DFT results

- aqueous [GaF$_3$(OH)(H$_2$O)$_2$]⁻ ion, singlet state, octahedral geometry: ωB97M-V/SMD//B3LYP-D4 with no outer waters HOMO eigenvalue -10.391 eV, orbital energy of the possibly diffuse LUMO 0.571 eV, implicit solvation energy -387.2 kJ mol⁻¹, dipole moment about the center of mass 13.05 D
- aqueous [Cu(C7H5O2)(H2O)5]⁺, octahedral, doublet, ligand bound by 1 carboxyl O; ligand, in any protonation state: benzoate: ωB97M-V/SMD//B3LYP-D4 with no outer waters HOMO eigenvalue -9.546 eV, orbital energy of the possibly diffuse LUMO -0.725 eV, implicit solvation energy -313.3 kJ mol⁻¹, dipole moment about the center of mass 13.14 D
- [Ru(HO$_2$)(OH)$_3$(H$_2$O)$_2$] (solvent: water), octahedral, triplet, ligand bound by 1 O, protonated at O; ligand, in any protonation state: peroxide: ωB97M-V/SMD//B3LYP-D4 with no outer waters HOMO eigenvalue -9.569 eV, orbital energy of the possibly diffuse LUMO -0.766 eV, implicit solvation energy -163.9 kJ mol⁻¹, dipole moment 8.62 D
- [ZnF$_2$(H$_2$O)$_4$] (solvent: water), singlet state, octahedral geometry: ωB97M-V/SMD//B3LYP-D4 with no outer waters HOMO eigenvalue -10.837 eV, orbital energy of the possibly diffuse LUMO 0.611 eV, implicit solvation energy -162.0 kJ mol⁻¹, dipole moment 5.42 D
- Bi(H$_2$PO$_4$)(H$_2$O)$_7$²⁺ (aq), square antiprismatic, singlet, ligand bound by 1 phosphoryl O, protonated at phosphoryl O ×2; ligand, in any protonation state: phosphate: ωB97M-V/SMD//B3LYP-D4 with no outer waters HOMO eigenvalue -10.695 eV, orbital energy of the possibly diffuse LUMO 0.435 eV, implicit solvation energy -976.7 kJ mol⁻¹, dipole moment about the center of mass 16.58 D
- [Ru(NO$_3$)(OH)(H$_2$O)$_4$]+ in water, octahedral, doublet, ligand bound by 1 O; ligand, in any protonation state: nitrate: ωB97M-V/SMD//B3LYP-D4 with no outer waters (remark: a structure keeps a stray imaginary mode) HOMO eigenvalue -9.614 eV, orbital energy of the possibly diffuse LUMO -0.890 eV, implicit solvation energy -407.9 kJ mol⁻¹, dipole moment about the center of mass 12.63 D
- aqueous [Cu(CH4N2S)(H2O)3]⁺, distorted tetrahedral, singlet, ligand bound by 1 S; ligand, in any protonation state: thiourea: ωB97M-V/SMD//B3LYP-D4 with no outer waters HOMO eigenvalue -8.360 eV, orbital energy of the possibly diffuse LUMO 0.435 eV, implicit solvation energy -300.2 kJ mol⁻¹, dipole moment about the center of mass 10.77 D
- [Mg(C$_4$H$_4$O$_6$)(H$_2$O)$_5$] (solvent: water), octahedral, singlet, ligand bound by 1 carboxyl O, protonated at alcohol O ×2; ligand, in any protonation state: L-tartrate: ωB97M-V/SMD//B3LYP-D4 with no outer waters HOMO eigenvalue -9.786 eV, orbital energy of the possibly diffuse LUMO 0.511 eV, implicit solvation energy -262.8 kJ mol⁻¹, dipole moment 24.01 D
- aqueous [Ga(C2F3O2)(H2O)5]²⁺, octahedral, singlet, ligand bound by 1 carboxyl O; ligand, in any protonation state: trifluoroacetate: ωB97M-V/SMD//B3LYP-D4 with no outer waters HOMO eigenvalue -11.468 eV, orbital energy of the possibly diffuse LUMO 0.188 eV, implicit solvation energy -1052.6 kJ mol⁻¹, dipole moment about the center of mass 27.93 D
- Co(NH$_3$)$_6$²⁺ (aq), octahedral structure, 2S + 1 = 4: ωB97M-V/SMD//B3LYP-D4 with no outer waters HOMO eigenvalue -9.074 eV, orbital energy of the possibly diffuse LUMO 0.779 eV, implicit solvation energy -777.0 kJ mol⁻¹, dipole moment about the center of mass 0.04 D
- Ti(C$_6$H$_5$O$_2$)(OH)(H$_2$O)$_4$²⁺ (aq), octahedral, singlet, ligand bound by 1 phenolic O, protonated at phenolic O; ligand, in any protonation state: catecholate: ωB97M-V/SMD//B3LYP-D4 with no outer waters HOMO eigenvalue -8.719 eV, orbital energy of the possibly diffuse LUMO -0.762 eV, implicit solvation energy -901.9 kJ mol⁻¹, dipole moment about the center of mass 21.22 D
- aqueous [Fe(OH)(H2O)5]⁺, octahedral, quintet: ωB97M-V/SMD//B3LYP-D4 with no outer waters HOMO eigenvalue -8.323 eV, orbital energy of the possibly diffuse LUMO 0.416 eV, implicit solvation energy -369.3 kJ mol⁻¹, dipole moment about the center of mass 8.27 D
- aqueous [Sb(C6H4O2)(OH)(H2O)], seesaw, singlet, ligand bound by 2 phenolic O; ligand, in any protonation state: catecholate: ωB97M-V/SMD//B3LYP-D4 with no outer waters HOMO eigenvalue -7.922 eV, orbital energy of the possibly diffuse LUMO 0.841 eV, implicit solvation energy -108.4 kJ mol⁻¹, dipole moment 9.84 D
- [Hf(CH$_3$O$_3$S)(OH)$_3$(H$_2$O)$_2$] (solvent: water), distorted octahedral, singlet, ligand bound by 1 sulfuryl O; ligand, in any protonation state: methanesulfonate: ωB97M-V/SMD//B3LYP-D4 with no outer waters HOMO eigenvalue -10.797 eV, orbital energy of the possibly diffuse LUMO 0.627 eV, implicit solvation energy -159.1 kJ mol⁻¹, dipole moment 7.38 D
- [SnF$_3$(OH)]²⁻ dissolved in water, seesaw-shaped, spin multiplicity 1: ωB97M-V/SMD//B3LYP-D4 with no outer waters HOMO eigenvalue -8.021 eV, orbital energy of the possibly diffuse LUMO 1.187 eV, implicit solvation energy -884.7 kJ mol⁻¹, dipole moment about the center of mass 5.88 D
- [Ta(C$_6$H$_4$O$_2$)(OH)$_3$(H$_2$O)] (solvent: water), distorted octahedral, singlet, ligand bound by 2 phenolic O; ligand, in any protonation state: catecholate: ωB97M-V/SMD//B3LYP-D4 with no outer waters HOMO eigenvalue -8.034 eV, orbital energy of the possibly diffuse LUMO 0.696 eV, implicit solvation energy -118.9 kJ mol⁻¹, dipole moment 6.93 D